Simulation summary

[rVV10] Sc2S2BrI in Pmm2: average volume per atom = 27.6 Å³ per atom